DFT results

HfZrMnSi2 (C2/m) | PBEsol | computed VBM–CBM gap: 0.00 eV
V3Mo4 (I4/mmm), (100) surface, 6.1 Å film | HSE06 | computed VBM–CBM gap: 0.00 eV